First-principles data

Crystal & Symmetry & System & Functional & Remark & Result \\
\hline
unimolecular decomposition of SF$_{2}$Br(g) to SFBr(g) and F(g) & - & - & CCSD(T)//ωB97X-D3(BJ) & not checked against measurements & dissociation energy at 0 K 1.96 eV \\
free pair of neutral cobalt and lead atoms & - & for the lowest-energy unrestricted determinant found & scalar-relativistic MP2 & less sure, as one determinant describes the pair poorly; unlike r2SCAN's & net number of unpaired spins at a separation of 1.3 Å 3; net number of unpaired spins at a separation of 2 Å 3; net number of unpaired spins at a separation of 2.2 Å 3 \\
N$_{2}$H$_{4}$ adsorbed on the MeCp-precovered Ir(111) surface (1.9 MeCp/nm²) & - & lateral cell area: 1.61 nm² & rev-vdW-DF2 & - & smallest bond length between N of the adsorbate and Ir of the surface 2.14 Å; r(N–H) within the adsorbate 1.03 Å; r(N–N) within the adsorbate 1.46 Å \\
amorphous In-Ga-Zn-O (In:Ga:Zn = 1:3:2) & - & O atom (bonded to 1 In, 1 Ga and 1 Zn at 1.85 to 2.05 Å), quenched sample no. 4, free of defects & LAK on r2SCAN geometries & such values missed their lab check; a learned potential made the glass & electric quadrupole coupling constant C_Q of the O-17 nucleus 5.37 MHz \\
excess carbon atom in a-WSi$_{2}$ & - & mean across supercells, quantum tunneling not included & RPBE + harmonic transition-state theory on rescaled r2SCAN geometries and vibrations & not checked against measurements; a cell of the glass isn't fully settled; for H in metallic glasses such barriers are mostly above the measured ones; a learned potential made the glass; may be off by several orders of magnitude & decimal logarithm of diffusivity D in m²·s⁻¹ at T = 25 °C -39.5; decimal logarithm of diffusivity D in m²·s⁻¹ at T = 100 °C -32.8; decimal logarithm of diffusivity D in m²·s⁻¹ at T = 400 °C -21.1 \\
gas-phase dissociative ionization e⁻ + GaMe3(NH3) → GaMe2(NH3)⁺ + CH3 + 2 e⁻ & - & - & r2SCAN-D4//ωB97X-D3(BJ) & not checked against measurements & thermochemical reaction threshold ΔE(0 K) 8.06 eV \\
LuNiGe & Pnma & r2SCAN-relaxed structure, b < a < c & HSE06 + Boltzmann transport with a constant mean free path & not checked against measurements & Δρ$_{⊥}$/ρ$_{0}$ (orbital, averaged over three axes, Bλ = 100 T·nm) 2.0 %; Δρ$_{⊥}$/ρ$_{0}$ (orbital, averaged over three axes, Bλ = 1000 T·nm) 41 %; ordinary (orbital) longitudinal magnetoresistance averaged over three axes at a field–mean-free-path product of 100 T nm 1.2 %; ordinary (orbital) longitudinal magnetoresistance averaged over three axes at a field–mean-free-path product of 1000 T nm 22 % \\
In-doped wurtzite GaN with In on 8.33% of cation sites & - & (0001)-oriented film at -3% biaxial strain, single Ga$_{44}$In$_{4}$N$_{48}$ special quasirandom structure & r2SCAN+rVV10 & - & mean BEC of Ga perpendicular to c 2.60 e; mean Z*$_{∥}$(Ga), parallel to c 2.78 e; mean BEC of In perpendicular to c 2.72 e; mean Z*$_{∥}$(In), parallel to c 2.86 e; mean BEC of N perpendicular to c -2.61 e; mean Z*$_{∥}$(N), parallel to c -2.79 e \\
the 180° domain wall on (10-10) in wurtzite Al0.926Sc0.037Y0.037N & - & the zigzag inversion boundary IDB*, one random arrangement of 216 sites & r2SCAN+rVV10 & - & l$_{av}$(Al), domain interior 1.897 Å; l$_{av}$(Sc), domain interior 2.057 Å; l$_{av}$(Y), domain interior 2.175 Å; mean Al bond length at the domain wall 1.892 Å; mean Sc bond length at the domain wall 2.070 Å; mean Y bond length at the domain wall 2.176 Å \\
wurtzite AlN with Mg on 16.7% of the cation sites and Ti on 16.7% of the cation sites & - & (0001) film at 0% biaxial strain, one quasi-random Al32Mg8Ti8N48 cell, single domain & DFT (PBEsol) & the same calculation in r2SCAN+rVV10 missed its lab check & out-of-plane d$_{33}$,f of a substrate-clamped film 8.44 pm/V \\
amorphous In-Ga-Zn-O (In:Ga:Zn = 2:2:1) & - & O atom (bonded to 1 Ga and 3 Zn; 3.48 Å from the defect) at interstitial H (charge -1; as H on metal; nearest metals Ga at 1.6 Å, Ga at 2.4 Å, Zn at 2.5 Å, Zn at 3.0 Å and In at 3.5 Å) & r2SCAN meta-GGA & such values missed their lab check; a learned potential made the glass; usually not the lowest form at this charge; includes a lasting rearrangement of the glass; the sign means little, as η is near 1 & electric quadrupole coupling constant C_Q of the O-17 nucleus 3.05 MHz; EFG asymmetry parameter η 0.96 \\
Ce-doped tetragonal ZrO$_{2}$ (P42/nmc) with 6.25% of the cation sites substituted & - & coherent with the (111) plane of the polar phase at -1% biaxial strain, in its own most stable orientation, one SQS supercell (Zr$_{30}$Ce$_{2}$O$_{64}$) & r2SCAN+rVV10 & not checked against measurements & minimum pseudocubic lattice parameter 5.091 Å; length of the middle pseudocubic axis 5.096 Å; longest cell edge in the pseudocubic setting 5.218 Å \\
the reaction CCHCHCC(CHC)CHO* → CCHCCHO* + CCHCHC* on Ru(10-15) & - & - & rev-vdW-DF2 & this method missed its lab check & E$_{a}$ from the adsorbed reactant 0.55 eV \\
SiF$_{4}$ on hydroxyl-covered wurtzite ZnO (10-10) with μ1-OH, bridging OH and H$_{2}$O densities of 3.0, 3.0 and 3.0 nm⁻², respectively & - & 0.75 intact molecules per nm² & HSE06-D3//r2SCAN+rVV10 & not checked against measurements & E$_{slab}$+ads − E$_{slab}$ − E$_{ads}$,free -0.87 eV \\
amorphous In-Ga-Zn-O (In:Ga:Zn = 5:1:3) & - & O atom (bonded to 3 In and 1 Zn; 2.98 Å from the defect) at interstitial H (charge -1; as H on metal; nearest metals Zn at 1.7 Å, In at 2.0 Å, In at 3.0 Å, Zn at 3.1 Å and In at 3.5 Å) & HSE06 on r2SCAN geometries & such values missed their lab check; a learned potential made the glass; usually not the lowest form at this charge & electric quadrupole coupling constant C_Q of the O-17 nucleus -3.82 MHz \\
amorphous SiO2 with 4.1 OH per nm², carrying the product of O-H* + Ru(C6H6)(chd) → O-Ru(C6H6)(chd·H)* & - & reaction Ru(C6H6)(chd·H)* + H2 → RuH(C6H6)(chd·H)* + H* (with that H on an atom that held the fragment, and then RuC12H16 leaves to the gas), slab cell with a surface area of 1.45 nm² & rev-vdW-DF2//r2SCAN+rVV10 & not checked against measurements; a lower path may exist; one patch of a glass that a learned potential made; the precursor's own reaction is doubtful; the reference surface relaxed to a lower form; the slab has a lower form & energy barrier with respect to the adsorbed state 0.84 eV; ΔE$_{TS}$ (vs. separated reactants) 0.76 eV \\
short-circuited LaNiO$_{3}$(001)/HfO$_{2}$(001)/LaNiO$_{3}$(001) capacitor with a polar Pca2_1 film and NiO$_{2}$-terminated electrodes & - & 8 cation planes thick, cubic perovskite LaNiO3 strained to fit the film, abrupt single-domain model, polarization counted from cubic fluorite & spin-polarized r2SCAN+rVV10 on geometries relaxed without spin & the same calculation in r2SCAN+rVV10 missed its lab check; the electrode is strained by up to 6.6%; an electrode reconstructed; a band edge is near the Fermi level in r2SCAN+rVV10, so carriers may spill into the film; includes any change in the interface's bonding & change in electron barrier height on polarisation reversal (pointing away from the electrode minus towards it) 0.30 eV \\
B segregant at the N-terminated Mo(110)/TiN(111) coincidence interface & - & one solute per 0.98 nm² of interface, lattice-matched at 14:13 surface cells with a 0.8° twist, mismatch strain of 0.2% and -2.7% taken up by TiN & r2SCAN meta-GGA & this method missed its lab check; an idealized interface, with no sites tried inside the TiN; the fracture surfaces are metastable & effect of solute on work of separation, per solute atom, Rice-Wang (positive = cohesion-enhancing, negative = embrittling), TiN-side fracture surface carrying the solute -2.40 eV; segregation-induced change in W$_{sep}$ per unit area (solute staying on the TiN fracture surface) -0.39 J m⁻² \\
gas-phase dissociative electron attachment e⁻ + SH(OEt) → S(OEt) + H⁻ & - & - & CCSD(T)//ωB97X-D3(BJ) & not checked against measurements & thermochemical reaction threshold ΔE(0 K) 2.54 eV \\
amorphous In-Ga-Zn oxide (In:Ga:Zn = 2:3:1) & - & O atom (bonded to 2 Ga and 1 Zn; 3.07 Å from the defect) (the lower in coupling of 2 such) at an O vacancy holding one H (charge +1; as H on metal; the missing O was bonded to 1 In and 2 Ga; nearest metals Ga at 1.8 Å, In at 2.2 Å, Ga at 2.9 Å, Ga at 3.4 Å and Ga at 3.6 Å) & r2SCAN meta-GGA & such values missed their lab check; a learned potential made the glass; includes a lasting rearrangement of the glass; the sign means little, as η is near 1 & electric quadrupole coupling constant C_Q of the O-17 nucleus 4.91 MHz; EFG asymmetry parameter η 0.91 \\
a free-standing (101) film of 8 cation layers cut from polar orthorhombic (Pmn21) HfO2 & - & indexed on a 3.4 × 5.1 × 3.8 Å cell, bare, faces named by its polarization as cut & HSE06 on r2SCAN+rVV10 geometries & not checked against measurements; the film left that phase as it relaxed, and what it became depends on the search & slab energy in excess of the bulk crystal divided by the total area of both surfaces 1.485 J m⁻²; energy difference E − E$_{m}$ (m: bulk monoclinic P21/c phase) 438.3 meV per cation; vacuum level difference between the polar faces (positive minus negative) 0.13 eV \\
the aqueous cleavage of the Ge-H bond of GeH(GeH3)2-H (a cluster model of germanium) by HF2⁻ with NH4⁺ & - & 3 further explicit waters, etchant at 1 mol/L, its parts already together, direct path with no adduct & r2SCAN-D4/SMD//B3LYP-D4 & this method missed its lab check; ωB97M-V's barriers for Ge and SiGe are far above those from measured etch rates & maximum Gibbs energy rise from the reactants or any minimum to a later transition state at 25 °C 120.2 kJ/mol; log10(k$_{Eyring}$/s⁻¹) per bond at 25 °C with 1 mol/L pre-associated etchant -8.3 \\
unimolecular decomposition of AsI$_{3}$(g) to AsI$_{2}$(g) and I(g) & - & - & CCSD(T)//ωB97X-D3(BJ) & not checked against measurements & dissociation energy at 0 K 1.79 eV \\
Rh & Fm-3m & unsupported (110) film with a thickness of 1.21 nm, made, slab of 9 atomic layers, ordered Cl adlayer (9.8 atoms/nm²) on the top surface, 300 K, transport along [1-10] & r2SCAN meta-GGA & not checked against measurements; magnetic here, unlike the bulk, perhaps spuriously; functionals differ widely on its moments; the adsorbed atoms are so close that they probably repel and overlap & ballistic Landauer conductance per width 23.5 G₀/nm; ballistic conductance per unit cross-sectional area 1.51 ×10¹⁵ S/m²; ballistic conductance per area normalized to the bulk value 0.651; CRTA conductivity divided by the bulk value at identical τ 0.510; percentage of ballistic conductance carried by majority-spin electrons 53 %; ballistic conductance relative to the clean film along the same crystal direction 0.904 \\